Calculated properties

## MgAg₂In (space group Fm3̄m), lattice parameters set to MgAg₂Cd values
vdW-DF-C09 results
bulk modulus B: 96 GPa

## PtCoGeSi (space group P2₁/m)
PET-OMat-S (machine-learned potential) results
bulk modulus B: 163 GPa

## HgCd4S3Se2 (space group R3m)
Stillinger-Weber (force field) results
bulk modulus B: 58 GPa

## Mg₃Cd₃Cu₂O₈ (space group Pmm2)
SevenNet-l3i5 (machine-learned potential) results
bulk modulus B: 130 GPa

## TaIrV (space group Pnma)
PET-OMat-S (machine-learned potential) results
bulk modulus B: 222 GPa

## Na2LiGa3S3Se3 (space group P31c)
SevenNet-l3i5 (machine-learned potential) results
bulk modulus B: 49 GPa

## Al8P5As3 (space group Pm)
SevenNet-0+D3(BJ) (machine-learned potential) results
bulk modulus B: 89 GPa

## PbSn₂C₃ (space group P3m1)
DFT-PBEsol results
bulk modulus B: 117 GPa

## RhCoAl2 (space group P4/mmm)
DFT-PBE results
bulk modulus B: 186 GPa

## ordered In₀.₅Ga₀.₅Se (space group R3m)
PET-MAD-S 1.6+D3(BJ) (machine-learned potential) results
bulk modulus B: 31 GPa

## La₂CoCuSb₄ (space group P4̄m2)
PET-OMat-S (machine-learned potential) results
bulk modulus B: 65 GPa

## WO3 (space group P4/nmm)
DFT-PBEsol results
bulk modulus B: 188 GPa
measured: WO3 (P21/c): bulk modulus = 27 GPa

## RbLaSi₂O₆ (space group P4/mmm)
MACE-MPA-0 (machine-learned potential) results
bulk modulus B: 198 GPa

## CuTlSSe (space group Pmm2)
PET-MAD-S 1.6 (machine-learned potential) results
bulk modulus B: 62 GPa

## Zn₂GeSnO₆ (space group R3)
rigid-ion Morse (force field) results
bulk modulus B: 165 GPa

## ordered Ge₀.₁Si₀.₉ (space group R3m)
PET-OMAD-S (machine-learned potential) results
bulk modulus B: 86 GPa